Calculated properties

PBE+D3 gives SnZnS2 [P4mm] (at 2 GPa) a calculated band gap of 0.00 eV.
PBE0 gives ordered Ca₃AsCl₁.₅Br₁.₅ [P4mm, tetragonal] a calculated band gap of 3.26 eV.
DFT-LDA predicts that AlB₃N₄ [Imm2, orthorhombic] has a calculated band gap of 2.29 eV.
hybrid DFT (HSE06) gives rock-salt SrO a calculated band gap of 4.77 eV. In the lab, it shows a band gap of 5.8 eV.